Simulation summary

crystal; symmetry; functional; E_form [eV/atom]
tetragonal CaZr2Ir3; P4/mmm, #123; r2SCAN; -0.8
orthorhombic GdCdTiSbO7; Imma, #74; r2SCAN; -2.6
HfCrRuGa; F-43m; r2SCAN; -0.5
Zr2AlC; R-3m; r2SCAN; -0.7
orthorhombic Hf3NiPd2GaAl2; Amm2, #38; r2SCAN; -0.7
Ba2Ag3Au; Fmmm; r2SCAN; -0.4
rhombohedral Ta2Co3Zn2; R-3m, #166; r2SCAN; -0.1
Na2UGeSe4; P2/m; r2SCAN+rVV10; -1.2
Ca2CuIrO6; P-1; r2SCAN+U; -1.9
CuNiSeS; R3m; r2SCAN; -0.3
Hf6CuP2; P-62m; r2SCAN; -0.7
RaPb(SO4)2; Pmc21; r2SCAN; -2.0